Sb2STe2 (Cm), neutral V_Sb center (site 4 of 4), 30-site supercell, all Δμ = 0 relative to the elemental phases
functional: optB88-vdW
remark: doubtful: it includes the strain energy of another functional's geometry
defect formation energy: 1.77 eV

Zn5S2SeTe2 (R3m)
functional: HSE06
lattice constant a: 4.084 Å
lattice constant c: 50.05 Å
density: 4.997 g/cm³
mean distance to the nearest neighbour: 2.454 Å
shortest distance between two atoms: 2.339 Å

MgZrNi2Bi2 (1 1 0) surface (I-42d), 10.9-Å-thick slab
functional: HSE06
electron affinity: 3.80 eV

NiAu3 (I4/mmm)
functional: r²SCAN+rVV10
density of states within about 0.4 eV of the Fermi level: 0.703 states/eV per atom

MgCdS2 (11-20) surface (R3m), 10.2-Å-thick slab
functional: PBEsol
surface energy: 0.53 J/m2

Cd2GeSiP4 (I-4), Se substituting for P, 1 in 20
functional: r²SCAN+D3(BJ)
remark: doubtful: it includes the strain energy of another functional's geometry
substitution energy: 0.60 eV

Na2CdSiSe4 (1 0 0) surface (I-4), 13.4-Å-thick slab
functional: HSEsol
computed smallest direct gap: 2.884 eV

YRhAl4Ge2 (R-3m)
functional: PBEsol
bulk modulus: 94 GPa

Mn2RuSn (1 1 0) surface (F-43m), 4.3-Å-thick slab
functional: PBEsol+DMFT
computed band gap: 0.00 eV

InGa2Al2P5 (I-4m2), Sn_Ga center, 1 of 6 replaced
functional: r²SCAN
substitution energy: 2.02 eV

LiCaGaF6 (P312), neutral O_i center, 27-site supercell, all Δμ = 0 relative to the elemental phases
functional: r²SCAN
defect formation energy: 2.75 eV

MgZrPdAg (F-43m)
functional: PBEsol
density of states within about 0.4 eV of the Fermi level: 0.669 states/eV per atom